First-principles data

crystal; space group; system; theory; remark; defect formation energy [eV]
AgAuSn; F-43m; neutral antisite Au on the Sn sublattice, 24 atoms per supercell, pure elements as reference; hybrid DFT (HSE06); doubtful: it includes the strain energy of another functional's geometry; 0.96